Task: estimate the r²SCAN result for Fe$_{3}$Pd$_{2}$Pt$_{2}$ in C2/m, no. 12.
Answer: Pd local moment 0.24 μB and Pt local moment 0.42 μB

Q: What does r2SCAN+U give for Tutton salt Tl$_{2}$Mn(SeO$_{4}$)$_{2}$·6H$_{2}$O?
A: The Mn local moment is 4.27 μB.

Q: What does r²SCAN give for Ba5SrGa4 in C2/m?
A: The Sr local moment is 0.04 μB.

Task: estimate the r2SCAN+U result for Li2CeAmMo4O16 in P-4.
Answer: Ce local moment 0.89 μB and Am local moment 5.52 μB

Task: estimate the r2SCAN+U result for Y$_{2}$CuGe$_{4}$O$_{12}$ in P$\bar{1}$, no. 2.
Answer: Cu local moment 0.74 μB

Q: What does r²SCAN give for MnTi$_{4}$S$_{8}$ in C2/m, no. 12?
A: The Mn local moment is 4.06 μB.

Q: What does r2SCAN+U+rVV10 give for TlMn$_{3}$Br$_{8}$ in R$\bar{3}$m, no. 166?
A: The Tl local moment is -0.10 μB and the Mn local moment is 4.57 μB.

Q: What does r2SCAN+U give for SrAmHfTiO$_{6}$ in F$\bar{4}$3m, no. 216?
A: The Am local moment is 6.44 μB and the Ti local moment is 0.12 μB.

Task: estimate the r2SCAN+rVV10 result for Tl$_{3}$CrSn$_{2}$Se$_{6}$ in C2/m, no. 12.
Answer: Cr local moment 2.77 μB and Sn local moment -0.06 μB

Q: What does r²SCAN give for YbCuW$_{2}$O$_{8}$ in P2/c, no. 13?
A: The Yb local moment is 0.68 μB and the Cu local moment is 0.27 μB.

Task: estimate the r2SCAN+rVV10 result for NaCa$_{2}$PuBr$_{8}$ in P2/m, no. 10.
Answer: Pu local moment 4.80 μB

Task: estimate the r²SCAN result for CrMnNi$_{2}$ in I$\bar{4}$m2, no. 119.
Answer: Cr local moment -2.93 μB and Mn local moment 3.41 μB

Q: What does r²SCAN give for Zr3AgO in Pm-3m?
A: The Zr local moment is 0.05 μB.

Q: What does r²SCAN give for CrNi$_{5}$Rh$_{6}$ in Cmmm, no. 65?
A: The Cr local moment is -2.55 μB.

Q: What does r²SCAN give for CoRu4Ir4 in I4/mmm?
A: The Co local moment is 1.62 μB, the Ru local moment is -0.03 μB and the Ir local moment is -0.08 μB.

Task: estimate the r²SCAN result for Sc$_{4}$Zr in I4/m, no. 87.
Answer: Sc local moment 0.11 μB and Zr local moment -0.38 μB

Task: estimate the r2SCAN+U result for Ba2CuMgCr2F14 in C2/c.
Answer: Cu local moment -0.77 μB and Cr local moment 2.39 μB

Q: What does r2SCAN+U give for K$_{3}$Cu$_{2}$RhF$_{9}$ in C2/m, no. 12?
A: The Cu local moment is 0.46 μB and the Rh local moment is -0.09 μB.

Task: estimate the r²SCAN result for Fe6BC in Pmc21.
Answer: B local moment -0.20 μB and C local moment -0.17 μB

Task: estimate the r²SCAN result for Chevrel phase EuMo$_{6}$S$_{8}$.
Answer: Eu local moment 6.64 μB

Q: What does r²SCAN give for AmMoN$_{3}$ in C2/c, no. 15?
A: The Mo local moment is 0.08 μB.

Task: estimate the r²SCAN result for RbCeRuH$_{6}$ in F$\bar{4}$3m, no. 216.
Answer: Ce local moment 0.98 μB

Q: What does r²SCAN give for RhPd$_{2}$Cu in R3m, no. 160?
A: The Rh local moment is 1.01 μB and the Cu local moment is 0.04 μB.

Q: What does r²SCAN give for Zr$_{3}$VPd$_{12}$ in P4/mmm, no. 123?
A: The V local moment is 1.92 μB.